Calculated properties

1. SiGe (F-43m) with N on 0.926% of the Si sites (2.2×10²⁰ cm⁻³), ordered alloy, periodic array of neutral dopants, at the undoped r2SCAN lattice, no spin-orbit coupling: LAK on r2SCAN geometries (remark: not checked against measurements) N contribution to the conduction band minimum 1.1 %, spin splitting at the bottom of the conduction band (E$_{minority}$ − E$_{majority}$) 0.013 eV
2. 4-layer stack of InSe in AbbA BccB CaaC AbbA stacking, stacking listed bottom to top, anions in uppercase, symmetric dual-gate doping, electronic temperature 300 K, fixed atomic positions: rev-vdW-DF2 (remark: not checked against measurements) carrier fraction in layer 3 (counted from the bottom) at 1×10¹³ cm⁻² hole doping 0.33, carrier fraction in layer 4 (counted from the bottom) at 1×10¹³ cm⁻² hole doping 0.17, carrier fraction in layer 1 (counted from the bottom) at 0.3×10¹³ cm⁻² hole doping 0.16, carrier fraction in layer 2 (counted from the bottom) at 0.3×10¹³ cm⁻² hole doping 0.34, carrier fraction in layer 3 (counted from the bottom) at 0.3×10¹³ cm⁻² hole doping 0.34, carrier fraction in layer 4 (counted from the bottom) at 0.3×10¹³ cm⁻² hole doping 0.16
3. diamond-cubic Ge (Fd-3m), O on Ge's site, at the measured lattice, charge -2, Cs symmetry, local vibrational mode: the highest of 2, an asymmetric Ge-O-Ge stretch: DFT-HSE06 vibrational wavenumber in the harmonic approximation using a cell with 64 sites and a single k point 695 cm-1
4. *CH$_2$NH$_2$ → *CHNH$_2$ + *H on Al$_3$Ta(110) (Al-terminated): harmonic transition-state theory on r2SCAN+rVV10//rev-vdW-DF2 (remark: the same calculation in rev-vdW-DF2 missed its lab check on barriers) log10 of the forward rate coefficient in s⁻¹ at 200 °C -2.2, log10 of the forward rate coefficient in s⁻¹ at 300 °C 0.5, log10 of the forward rate coefficient in s⁻¹ at 400 °C 2.3, 300 °C reverse rate constant per site at unit coverages, log10(k/s⁻¹) 9.3
5. gas-phase reaction GeH3Cl → GeH3 + Cl: ωB97M-V//PBE0-D3(BJ) enthalpy of bond dissociation at 298 K 400.2 kJ mol⁻¹, ΔG$_{rxn}$ at 298 K and 1 bar 361 kJ mol⁻¹, ΔG$_{rxn}$ at 500 K and 1 bar 334 kJ mol⁻¹, ΔG$_{rxn}$ at 700 K and 1 bar 308 kJ mol⁻¹
6. cubic titanium(IV) carbide (Fm-3m), cleavage along the (110) plane, titanium and carbon in the top layer of each fracture surface, split between planes spaced 1.53 Å apart: r2SCAN+rVV10 on r2SCAN geometries (remark: not checked against measurements) relaxed W$_{sep}$ (1×1 cell, total for the two surfaces) 8.41 J/m², sum of the unrelaxed surface energies of the two cleavage faces (γ$_1$ + γ$_2$) 9.07 J/m², rigid-block cohesive strength estimated at the separation of maximum traction in r2SCAN 55.7 GPa
7. the reaction Me-amd* → CH3NC(CH3)NCH2* + H* on Ir(111), Me-amd: N,N'-dimethylacetamidinate: rev-vdW-DF2 (remark: this method missed its lab check) activation energy from the adsorbed reactant 0.68 eV
8. CHOH* → HCO* + H* on Rh(211): rev-vdW-DF2 (remark: not checked against measurements) reaction energy E$_{rxn}$, non-interacting separate adsorbates -0.31 eV
9. short-circuited SrRuO$_3$/BaTiO$_3$/SrRuO$_3$ (001) capacitor with a tetragonal P4mm film and SrO-terminated electrodes, 17-cation-layer film, TiO$_2$ termination, biaxial epitaxial strain of -1%, SrRuO$_3$ (cubic perovskite) strained to the film lattice, abrupt monodomain model, polarization pointing from the first layer to the last: r2SCAN+rVV10 (remark: not checked against measurements) mean Bader charge per cation in cation plane 13 2.29 e, mean Bader charge per cation in cation plane 14 1.56 e, mean Bader charge per cation in cation plane 15 2.30 e, mean Bader charge per cation in cation plane 16 1.56 e, mean Bader charge per cation in cation plane 17 2.28 e
10. 3C-carborundum (F-43m), Zr-for-C substitution, neutral, off-site Zr, vacancy–interstitial-like, defect concentration 1×10²⁰ cm⁻³, 300 K, RTA: r2SCAN + T-matrix and Boltzmann transport (remark: this method missed its lab check; may not be converged in the phonon mesh) frequency up to which the spectral thermal conductivity integrates to 50% of κ$_{lat}$ 1.7 THz, phonon mean free path at 50% cumulative thermal conductivity 2200 nm
11. reaction 2 Ir(s) + B2H6(g) → 2 IrB(s) + 3 H2(g): RPBE//rev-vdW-DF2 (remark: not checked against measurements) reaction energy without zero-point or thermal corrections -0.65 eV, Gibbs free energy change at 200 °C for gaseous reactants and products each at 1 bar -2.02 eV, Gibbs free energy change at 300 °C for gaseous reactants and products each at 1 bar -2.23 eV, Gibbs free energy change at 400 °C for gaseous reactants and products each at 1 bar -2.45 eV
12. gas-phase dissociative electron attachment e⁻ + SiEt3Cl → SiEt3⁻ + Cl: r2SCAN-D4//ωB97X-D3(BJ) (remark: not checked against measurements) thermochemical threshold at 0 K 4.13 eV